Computed values

rev-vdW-DF2 run on CH2C(O)O/Ir(100) adsorption system finished: nearest-neighbour C_ads–Ir_surf distance = 2.15 angstrom, nearest-neighbour O_ads–Ir_surf distance = 2.09 angstrom, carbon–hydrogen bond length in the adsorbate = 1.09 angstrom, C-C bond length of the adsorbed species = 1.45 angstrom, d_max(C-O) within the adsorbate = 1.35 angstrom
r2SCAN+rVV10 run on GaMe3 adsorbed on bare IrO2(110), coverage 0.83 per nm², intact (remark: distant slab atoms move, so it may depend on the cell's size; the thin slab distorts; at best metastable, as a reacted form is lower in r2SCAN+rVV10) finished: shortest interfacial C-Ir bond, adsorbate C to substrate Ir = 2.42 angstrom, shortest interfacial H-Ir bond, adsorbate H to substrate Ir = 1.94 angstrom, largest C-H bond length change, adsorbed minus free molecule = 0.040 angstrom, largest Ga-C bond length change, adsorbed minus free molecule = -0.024 angstrom